First-principles data

Compound & Case & Theory & Remark & Result \\
\hline
a-HfO$_{2}$ with an OH site density of 6.7 sites/nm² & reaction [C5H7O2]* + Hf(MeCp)2Me(OMe) → Me* + [C5H7O2]Hf(MeCp)2(OMe)* (Hf(MeCp)2Me(OMe) = methoxo(methyl)bis(methylcyclopentadienyl)hafnium) at a full inhibitor layer of acetylacetone (enol) (bound by Hacac + OH* → C5H7O2* + H2O; 3.3 per nm²), less one molecule per cell,, lateral cell area: 1.19 nm² & rev-vdW-DF2//r2SCAN+rVV10 & not checked against measurements; one patch of a glass that a learned potential made & transition-state energy (relative to the separated reactants) 1.71 eV; activation barrier (from the adsorbed state) 2.46 eV \\
a-SiO$_{2}$ with an OH site density of 4.1 sites/nm² & reaction [C4H7O2]* + Mo(CO)6 → [C4H7O2]Mo(CO)5* + CO at a full inhibitor layer of butanoic acid (bound by nPrCOOH + OH* → C4H7O2* + H2O; 3.4 per nm²), less one molecule per cell,, lateral cell area: 1.45 nm² & optB88-vdW//r2SCAN+rVV10 & not checked against measurements; a higher saddle may lie on the way; an unconfirmed saddle; one patch of a glass that a learned potential made; the slab has a lower form & transition-state energy (relative to the separated reactants) 0.33 eV; activation barrier (from the adsorbed state) 1.21 eV \\
a-Al$_{2}$O$_{3}$ with an OH site density of 7.2 sites/nm² & reaction O-[C3H7Cl2Si]* + MoCl5 → O-MoCl4* + [C3H7Cl2Si]Cl at a full inhibitor layer of trichloro(propyl)silane (bound by Si(nPr)Cl3 + H* → SiC3H7Cl2* + HCl; 2.7 per nm²), less one molecule per cell,, lateral cell area: 1.11 nm² & optB88-vdW//r2SCAN+rVV10 & not checked against measurements; an unconfirmed saddle; one patch of a glass that a learned potential made; the slab has a lower form & transition-state energy (relative to the separated reactants) 0.14 eV; activation barrier (from the adsorbed state) 1.58 eV \\
bare Ru(0001) slab & reaction MoO2Cl2 → MoO2Cl2* (between the inhibitors) at a full inhibitor layer of butanethiol (bound by BuSH → C4H9S* + ½ H2; 5.7 per nm²), less one molecule per cell,, lateral cell area: 1.57 nm² & optB88-vdW//r2SCAN+rVV10 & not checked against measurements; the top may be a constrained point on the way into the layer & transition-state energy (relative to the separated reactants) -0.55 eV \\
bare Co(0001) & reaction Ru(tmm)(CO)3 → Ru(tmm)(CO)2* + CO* (Ru(tmm)(CO)3 = tricarbonyl(trimethylenemethane)ruthenium) at a full inhibitor layer of ethanol (bound by EtOH → C2H5O* + ½ H2; 5.4 per nm²), less one molecule per cell,, 1.47 nm² cell & rev-vdW-DF2//r2SCAN+rVV10 & not checked against measurements; from a constrained structure, not a true saddle; the reference layer relaxed to a lower form; the top may be a constrained point on the way into the layer & transition-state energy (relative to the separated reactants) 0.89 eV; shift of the transition-state energy by the inhibitor (inhibited less uninhibited surface, each at its best site) 3.30 eV \\
a-Ta$_{2}$O$_{5}$ with an OH site density of 4.7 sites/nm² & reaction [C2H5O]* + MoO2Cl2 → Cl* + [C2H5O]MoO2Cl at a full inhibitor layer of ethanol (bound by EtOH + OH* → C2H5O* + H2O; 4.7 per nm²), lateral cell area: 1.27 nm² & ωB97M-V//r2SCAN+rVV10 & not checked against measurements; from a constrained structure, not a true saddle; one patch of a glass that a learned potential made; the products lie above the transition state; the slab has a lower form & transition-state energy (relative to the separated reactants) -0.69 eV \\
bare Cu(111) slab & reaction [C4H9O3P]H* + Hf(MeCp)2Me(OMe) → [C4H9O3P]Hf(MeCp)2(OMe)* + CH4 (Hf(MeCp)2Me(OMe) = methoxo(methyl)bis(methylcyclopentadienyl)hafnium) at a full inhibitor layer of butylphosphonic acid (bound by BuPO3H2 → PC4H10O3* + ½ H2; 5.4 per nm²), less one molecule per cell,, lateral cell area: 1.48 nm² & rev-vdW-DF2//r2SCAN+rVV10 & not checked against measurements; the reference layer relaxed to a lower form & transition-state energy (relative to the separated reactants) 2.07 eV; activation barrier (from the adsorbed state) 2.60 eV; reaction energy (from the separated reactants to the adsorbed products) 1.39 eV; reaction energy (from the separated reactants to the separated products) 0.95 eV \\
bare Mo(110) slab & reaction MoOCl4 → MoOCl3* + Cl* at a full inhibitor layer of trimethoxy(propyl)silane (bound by Si(nPr)(OMe)3 → SiC5H13O2* + CH2O* + ½ H2; 2.0 per nm²), lateral cell area: 1.54 nm² & r2SCAN+rVV10 & not checked against measurements; an unconfirmed saddle; the inhibitors move aside, over an unknown barrier & transition-state energy (relative to the separated reactants) -3.89 eV; activation barrier (from the adsorbed state) 0.18 eV \\
bare C54-TiSi2(001) & reaction HfCl4 → HfCl3* + Cl* at a full inhibitor layer of pyridine (bound by pyridine → C5H4N* + H*; 3.8 per nm²), less one molecule per cell,, 1.57 nm² cell & rev-vdW-DF2//r2SCAN+rVV10 & not checked against measurements; a higher saddle may lie on the way; the slab has a lower form & transition-state energy (relative to the separated reactants) -0.33 eV; activation barrier (from the adsorbed state) 0.60 eV; shift of the transition-state energy by the inhibitor (inhibited less uninhibited surface, each at its best site) 2.89 eV \\
bare W(110) slab & reaction Hf(NMe2)4 → C8H23HfN4* + H* (by C-H scission; Hf(NMe2)4 = tetrakis(dimethylamido)hafnium) at a full inhibitor layer of CF3COOH (bound by CF3COOH → C2OF3* + O* + ½ H2; 3.4 per nm²), lateral cell area: 1.48 nm² & optB88-vdW//r2SCAN+rVV10 & not checked against measurements; from a constrained structure, not a true saddle & transition-state energy (relative to the separated reactants) -1.74 eV; shift of the transition-state energy by the inhibitor (inhibited less uninhibited surface, each at its best site) 1.19 eV \\
non-crystalline RuO$_{2}$ skin on Ru(0001) carrying 3.8 OH groups per nm² (native oxide of ruthenium, modelled) & reaction Ru(tmm)(CO)3 → Ru(tmm)(CO)2* + CO (Ru(tmm)(CO)3 = tricarbonyl(trimethylenemethane)ruthenium) at a full inhibitor layer of bis(dimethylamino)dimethylsilane (bound by SiMe2(NMe2)2 + H* → SiC4H12N* + C2H7N; 1.9 per nm²), lateral cell area: 1.57 nm² & rev-vdW-DF2//r2SCAN+rVV10 & not checked against measurements; a spectator ligand has slipped on or left its metal; from a constrained structure, not a true saddle; its electronic state is in doubt; one patch of a glass that a learned potential made; the constraint may raise the top; the true top may be higher & transition-state energy (relative to the separated reactants) 2.50 eV; activation barrier (from the adsorbed state) 2.97 eV; shift of the transition-state energy by the inhibitor (inhibited less uninhibited surface, each at its best site) 1.92 eV \\
organosilicate glass (SiCOH) with 25% of the bridging O atoms replaced by CH$_{2}$ (Si$_{32}$C$_{16}$O$_{48}$H$_{32}$ supercell) & reaction Si-O + NH3 → Si-NH2 + H-O of one molecule with one Si-O bond, at a typical Si–O–Si linkage of 144°, breaking bond 1.62 Å, target Si bonded to 4 O, leaving O to 2 Si & r2SCAN+rVV10 & barely checked against measurements; the glass is a bond-switching model; probably about 0.2 eV too low, to judge by coupled cluster on molecules & transition-state energy (relative to the free gas and the empty glass) 1.91 eV; activation barrier (from the molecule's lowest state beside the bond) 2.06 eV \\
bare TiN(100) slab & reaction Ru(chd)(CO)3 → Ru(chd)(CO)2* + CO* (Ru(chd)(CO)3 = tricarbonyl(1,3-cyclohexadiene)ruthenium) at a full inhibitor layer of acetic acid (bound by AcOH → C2H3O2* + ½ H2; 5.6 per nm²), less one molecule per cell,, lateral cell area: 1.78 nm² & r2SCAN+rVV10 & not checked against measurements; from a constrained structure, not a true saddle & transition-state energy (relative to the separated reactants) 0.18 eV; activation barrier (from the adsorbed state) 1.43 eV; shift of the transition-state energy by the inhibitor (inhibited less uninhibited surface, each at its best site) 1.10 eV \\
organosilicate glass (SiCOH) with CH3/Si = 2/3 (Si$_{27}$C$_{18}$O$_{45}$H$_{54}$ model) & reaction Si-O + H2O → Si-OH + H-O of one molecule with one Si-O bond, attack at the Si of one SiO3C1 unit, 1.63 Å bond taken as typical, leaving O shared by 2 Si with a bridging angle of 145° & rev-vdW-DF2 on r2SCAN+rVV10 geometries & barely checked against measurements; the glass is a bond-switching model; probably about 0.2 eV too low, to judge by coupled cluster on molecules & transition-state energy (relative to the free gas and the empty glass) 1.32 eV; activation barrier (from the molecule's lowest state beside the bond) 1.73 eV \\
amorphous Si$_{3}$N$_{4}$ with 4.3 NH$_{2}$ and 4.3 NH per 100 Å² of surface & reaction N-H* + MoO2Br2 → N-MoO2Br* + HBr at a full inhibitor layer of acetylacetone (enol) (bound by Hacac + NH2* → C5H7O2* + NH3; 3.4 per nm²), lateral cell area: 1.16 nm² & HSE06-D3(BJ)//r2SCAN+rVV10 & not checked against measurements; a higher saddle may lie on the way; an unconfirmed saddle; its edge-sharing tetrahedra may be unusually reactive; one patch of a glass that a learned potential made; the slab has a lower form & transition-state energy (relative to the separated reactants) 1.35 eV; activation barrier (from the adsorbed state) 2.37 eV; shift of the transition-state energy by the inhibitor (inhibited less uninhibited surface, each at its best site) 2.54 eV \\
monoclinic ZrO$_{2}$($\bar{1}$11), hydroxylated (4.5 bridging OH per nm²) & reaction Ru(tmm)(CO)3 → Ru(tmm)(CO)2* + CO (Ru(tmm)(CO)3 = tricarbonyl(trimethylenemethane)ruthenium) at a full inhibitor layer of butanal (bound by butanal + H* → C4H9O*; 3.0 per nm²), less one molecule per cell,, lateral cell area: 1.33 nm² & ωB97M-V//r2SCAN+rVV10 & not checked against measurements & transition-state energy (relative to the separated reactants) 0.81 eV; activation barrier (from the adsorbed state) 1.88 eV; shift of the transition-state energy by the inhibitor (inhibited less uninhibited surface, each at its best site) 0.12 eV; reaction energy (from the separated reactants to the adsorbed products) 0.54 eV; reaction energy (from the separated reactants to the separated products) 0.43 eV \\